Computed values

At the r²SCAN level, BaSrPdO4 (space group I4mm) shows an ε2^inter(0.5 eV) of 2.2, an ε2^inter(0.75 eV) of 7.1, an ε2^inter(1 eV) of 13, an ε2^inter(1.25 eV) of 4.5, an ε2^inter(1.5 eV) of 10 and an ε2^inter(2 eV) of 2.4.